Formula; System; Functional; Remark; Result
4H-SiC(0001), with one OH on each top Si atom; ordered monolayer of the aminosilane C11H19NSi (O-H* + R-SiMe2(NMe2) → O-SiMe2R* + HNMe2, R = benzyl), 2.04 molecules per nm², 1 per cell; BEEF-vdW on rev-vdW-DF2 geometries; "not checked against measurements; on the hexagonally stacked one of this polytype's two terraces"; average reaction energy per adsorbate (uncoated surface and gas as reference, negative = favourable) -0.38 eV
bare Ta(110) substrate; ordered monolayer of the amine C12H27N (R-NH2 → RNH2*, R = dodecyl), Γ = 5.21 molecules nm⁻², 2/cell; r2SCAN+rVV10 on rev-vdW-DF2 geometries; not checked against measurements; "average reaction energy per adsorbate (uncoated surface and gas as reference, negative = favourable) -1.93 eV; substrate workfunction (WF) before SAM deposition 5.00 eV"
bare Co(0001); ordered monolayer of the carboxylic acid C19H38O2 (R-COOH → RCOO* + ½ H2, R = octadecyl), 3.81 molecules per nm², 1 per cell; r2SCAN+rVV10 on rev-vdW-DF2 geometries; not checked against measurements; "average reaction energy per adsorbate (uncoated surface and gas as reference, negative = favourable) -2.54 eV; substrate workfunction (WF) before SAM deposition 5.11 eV"
TiO2(101) (anatase, clean surface); ordered monolayer of the phosphonic acid C12H24F3O3P (R-PO(OH)2 → RPO3H* + H*, R = 12,12,12-trifluorododecyl, H* on a surface anion), Γ = 3.88 molecules nm⁻², 3/cell; BEEF-vdW on rev-vdW-DF2 geometries; "not checked against measurements; protons moved, so the layer isn't quite the equation's product"; average reaction energy per adsorbate (uncoated surface and gas as reference, negative = favourable) -2.35 eV
rutile SnO2, clean (110) surface; ordered monolayer of the thiol C6H6S (R-SH → RS* + H*, R = phenyl, H* on a surface anion), Γ = 3.11 molecules nm⁻², 2/cell; BEEF-vdW on rev-vdW-DF2 geometries; "not checked against measurements; sensitive to the slab's thickness"; average reaction energy per adsorbate (uncoated surface and gas as reference, negative = favourable) -1.59 eV
bare monoclinic HfO2(-111) substrate; ordered monolayer of the phosphonic acid C6H2F5O3P (R-PO(OH)2 → RPO3H* + H*, R = pentafluorophenyl, H* on a surface anion), Γ = 3.44 molecules nm⁻², 3/cell; rev-vdW-DF2; not checked against measurements; "average reaction energy per adsorbate (uncoated surface and gas as reference, negative = favourable) -3.48 eV; grafting energy per unit area from the vapour onto the ungrafted surface (negative = favourable) -11.9 eV/nm²"
wurtzite ZnO, clean (10-10) surface; ordered monolayer of the carboxylic acid C12H25NO2 (R-COOH → RCOO* + H*, R = 11-aminoundecyl, H* on a surface anion), Γ = 2.98 molecules nm⁻², 1/cell; rev-vdW-DF2; not checked against measurements; "average reaction energy per adsorbate (uncoated surface and gas as reference, negative = favourable) -3.20 eV; grafting energy per unit area from the vapour onto the ungrafted surface (negative = favourable) -9.6 eV/nm²"
bare Ni(111); ordered monolayer of the phosphonic acid C11H26NO3P (R-PO(OH)2 → RPO3H* + ½ H2, R = 11-aminoundecyl), 3.85 molecules per nm², 1 per cell; rev-vdW-DF2; not checked against measurements; "average reaction energy per adsorbate (uncoated surface and gas as reference, negative = favourable) -2.33 eV; grafting energy per unit area from the vapour onto the ungrafted surface (negative = favourable) -9.0 eV/nm²; substrate workfunction (WF) before SAM deposition 5.37 eV"
bare Al(111) substrate; ordered monolayer of the sulfonic acid C18H38O3S (R-SO3H → RSO3* + ½ H2, R = octadecyl), Γ = 4.15 molecules nm⁻², 2/cell; optB88-vdW on rev-vdW-DF2 geometries; "not checked against measurements; a thicker slab binds a little more weakly"; average reaction energy per adsorbate (uncoated surface and gas as reference, negative = favourable) -4.33 eV
bare W(110) substrate; ordered monolayer of the phosphonic acid C18H39O3P (R-PO(OH)2 → RPO3H* + ½ H2, R = octadecyl), Γ = 4.04 molecules nm⁻², 2/cell; rev-vdW-DF2; not checked against measurements; "average reaction energy per adsorbate (uncoated surface and gas as reference, negative = favourable) -4.18 eV; grafting energy per unit area from the vapour onto the ungrafted surface (negative = favourable) -16.9 eV/nm²; substrate workfunction (WF) before SAM deposition 5.07 eV"
bare Ir(111) substrate; ordered monolayer of the alkyne C12H5F17 (R-C≡CH → RCC* + ½ H2, R = 1H,1H,2H,2H-perfluorodecyl), Γ = 2.24 molecules nm⁻², 1/cell; BEEF-vdW on rev-vdW-DF2 geometries; "not checked against measurements; a thicker slab probably binds a little more strongly"; average reaction energy per adsorbate (uncoated surface and gas as reference, negative = favourable) -2.03 eV
unfunctionalized MgO(100); ordered monolayer of the phosphonic acid C8H19O3P (R-PO(OH)2 → RPO3H* + H*, R = octyl, H* on a surface anion), Γ = 3.79 molecules nm⁻², 1/cell; rev-vdW-DF2; not checked against measurements; "average reaction energy per adsorbate (uncoated surface and gas as reference, negative = favourable) -2.78 eV; grafting energy per unit area from the vapour onto the ungrafted surface (negative = favourable) -10.5 eV/nm²"
bare AlN(10-10); ordered monolayer of the thiol C2H6S (R-SH → RS* + H*, R = ethyl, H* on a surface anion), 2.59 molecules per nm², 2 per cell; r2SCAN+rVV10 on rev-vdW-DF2 geometries; not checked against measurements; average reaction energy per adsorbate (uncoated surface and gas as reference, negative = favourable) -3.30 eV
bare Au(111); ordered monolayer of the sulfonic acid C10H5F17O3S (R-SO3H → RSO3* + ½ H2, R = 1H,1H,2H,2H-perfluorodecyl), 3.43 molecules per nm², 1 per cell; rev-vdW-DF2; "not checked against measurements; without the herringbone reconstruction"; "average reaction energy per adsorbate (uncoated surface and gas as reference, negative = favourable) -0.83 eV; grafting energy per unit area from the vapour onto the ungrafted surface (negative = favourable) -2.9 eV/nm²; substrate workfunction (WF) before SAM deposition 5.47 eV"
unfunctionalized ZrN(100); ordered monolayer of the carboxylic acid C11H5F17O2 (R-COOH → RCOO* + ½ H2, R = 1H,1H,2H,2H-perfluorodecyl), Γ = 2.73 molecules nm⁻², 2/cell; BEEF-vdW on rev-vdW-DF2 geometries; not checked against measurements; "average reaction energy per adsorbate (uncoated surface and gas as reference, negative = favourable) -3.55 eV; substrate workfunction (WF) before SAM deposition 2.71 eV"
bare tetragonal SrTiO3(001), SrO-ended; ordered monolayer of the alcohol C18H38O (R-OH → RO* + H*, R = octadecyl, H* on a surface anion), Γ = 3.3 molecules nm⁻², 1/cell; optB88-vdW on rev-vdW-DF2 geometries; not checked against measurements; average reaction energy per adsorbate (uncoated surface and gas as reference, negative = favourable) -3.43 eV